With GW (G0W0 from HSE06), we obtain for Ba3GeO5 (space group P-43m) a calculated band gap Eg of 4.4 eV.